Calculated properties

MoS2(0001) [P6_3/mmc] with a Fe3Al(111) [Fm-3m] overlayer / r2SCAN+rVV10 / shortest nearest-neighbor distance across the interface: 2.21 Å / interface dipole: -1.01 eV